DFT results

Zr<sub>3</sub>Te<sub>2</sub>S (R32), (10-10) face, 9.2 Å thick
functional: SevenNet-l3i5 (machine-learned potential)
surface energy per unit area: 0.7 J m-2

Al<sub>2</sub>O<sub>3</sub> (R3m), (11-20) face, 9.0 Å thick
functional: rigid-ion Morse (force field)
surface energy per unit area: 2.5 J m-2
experimental value: Al2O3 (phase not stated): mean surface energy = 0.905 J/m² (polycrystal)

SnTiSrBaO<sub>6</sub> (I-4), (100) face, 8.5 Å thick
functional: rigid-ion Morse (force field)
remark: doubtful
surface energy per unit area: 1.7 J m-2

CsCl-type MgPd (Pm-3m), (110) surface, 11.3 Å film
functional: EAM (force field)
surface energy per unit area: 0.7 J m-2